crystal; space group; functional; ΔEf [eV atom⁻¹]
tetragonal Li2ScGaTe4; I-4; GGA-PBEsol; -0.75